Compound & Space group & Case & Method & Mean tensile surface stress (τ11 + τ22)/2 [N/m] \\
\hline
L12 NbRh3 & - & (110) slab, terminated by a half layer of Rh, with NbRh beneath & DFT-r2SCAN & 1.5 \\
UNi2Ge2 & I4/mmm & (001) surface, ending in half a plane of U over Ge & DFT-r2SCAN & 1.9 \\